DFT results

Within WC, BaTiP2S8 (#147) (+4.5% biaxial strain in the (0001) plane) is found to have a theoretical direct band gap of 0.943 eV.